Simulation summary

With r2SCAN meta-GGA, we obtain for Ga2Si2O7 (C2/m) a volume of 10.4 Å³ per atom.

Calculations on F-43m GaP (110) with a P4/nmm LaSF (001) overlayer with r²SCAN+rVV10 yield a work of separation of 0.222 J/m², a shortest distance across of 2.15 Å and an interface dipole of -0.353 eV.

Calculations on P212121 BaGeO3(001) on P-4m2 InGaAs2(001) [zincblende (100)] with r²SCAN+rVV10 with HSE06 band edges yield a valence offset (film less substrate) of -3.76 eV and a conduction offset (film less substrate) of 1.19 eV.

Calculations on P6₃/mmc Ti₂GaC (0001) with an I4/mcm Ni₂B (110) overlayer with r²SCAN+rVV10 yield a work of separation of 5.07 J/m², a shortest distance across of 2.31 Å and a contact potential of -0.0348 eV.

With HSE06+SOC, we obtain for the GaAs₀.₈₇₅P₀.₁₂₅/Al₀.₁₈₇₅Ga₀.₈₁₂₅As interface (substrate: GaAs(001)) an electron barrier from the first layer into the second of 0.0571 eV, a hole barrier from the first layer into the second of 0.0760 eV, a calculated first layer's gap of 1.40 eV and a calculated second layer's gap of 1.53 eV.

Calculations on P6₃mc CdSe (10-10) with a R-3m LaCuO₂ (01-12) overlayer with r²SCAN+rVV10 yield a work of separation of 0.645 J/m², a shortest distance across of 2.23 Å and an interface dipole of -1.13 eV.

Calculations on I-4 ZnGa2Se4(001) on Fm-3m BaO(100), fit 2 with r²SCAN+rVV10 with HSE06 band edges yield a valence offset (film less substrate) of 0.781 eV and a conduction offset (film less substrate) of -0.0180 eV.

With evGW0, we obtain for tetragonal BaZnAsF (P4/nmm) a calculated band gap of 1.42 eV.

Calculations on P312 SrGeTeO₆ (0001)/R-3 ZnTiO₃ (0001) with r²SCAN+rVV10 with HSE06 band edges yield a valence offset (film less substrate) of -1.07 eV and a conduction offset (film less substrate) of -0.588 eV.

Calculations on R-3 BaSnF₆ (01-12)/Pnma P₂O₅ (100) with r²SCAN+rVV10 with HSE06 band edges yield a valence offset (film less substrate) of -0.233 eV and a conduction offset (film less substrate) of -0.0887 eV.

With r²SCAN+rVV10, we obtain for Fm-3m YN (100) with a Pm-3m YPt₃ (110) overlayer (remark: this method failed a lab check: work of separation) a work of separation of 2.51 J/m².

Calculations on Fm-3m TiN(100) on Imma BaAg2(011) with r²SCAN+rVV10 yield a work of separation of 0.899 J/m², a shortest distance across of 2.31 Å and a contact potential of 0.599 eV.